Al substituting for Cu at the metastable form of the coincidence interface of Al-terminated θ-CuAl2(001) with Ta-terminated WC-type TaN(0001), substituting for Cu 2.9 Å from the interface plane, one antisite atom per 1.08 nm², matched at 3:15 surface cells, rotated by 15°, TaN strained by 0.1% and -3.7% | r²SCAN (remark: not checked against measurements; an idealized interface, with no sites tried inside the TaN; the clean interface may be only metastable) | segregation energy E_seg (zero: solute substituting in bulk CuAl₂, negative: bound) -0.30 eV